pseudobrookite-type trititanium pentoxide by r²SCAN → density ρ 4.02 g/cm^3, E_hull (compound itself excluded from the hull) 5 meV per atom, Fermi-level density of states 0.33 per eV per atom; vs measured: Ti3O5 (C2/m): density 4.24 g/cm³ (298 K)
Al2 O7 Si2 (C2/c, No. 15) by r2SCAN+rVV10 → density ρ 3.22 g/cm^3, E_hull (compound itself excluded from the hull) 13 meV per atom, cohesive energy 6.56 eV/atom; vs measured: Al2 O7 Si2 (metakaolinite): density 2.6 g/cm³ (298 K)